r2SCAN run on ScP3O8F2 in C2 finished: mass density = 1.93 g cm⁻³, energy above the convex hull of competing phases = -9 meV/atom, cohesive energy = 5.53 eV atom⁻¹
rev-vdW-DF2 run on SBr3Cl in Pc finished: mass density = 3.36 g cm⁻³